Calculated properties

gaseous OsO3 (name: osmium trioxide) was studied in G0W0@ωB97X-D3(BJ)//ωB97X-D3(BJ) (remark: not checked against measurements), where its ionisation energy of occupied level 1, counted from the highest, degenerate levels grouped equals 11.2 eV, its ionisation energy of occupied level 2, counted from the highest, degenerate levels grouped equals 13.3 eV, its ionisation energy of occupied level 3, counted from the highest, degenerate levels grouped equals 13.3 eV, its ionisation energy of occupied level 4, counted from the highest, degenerate levels grouped equals 15.8 eV, its ionisation energy of occupied level 5, counted from the highest, degenerate levels grouped equals 16.0 eV and its ionisation energy of occupied level 6, counted from the highest, degenerate levels grouped equals 17.3 eV.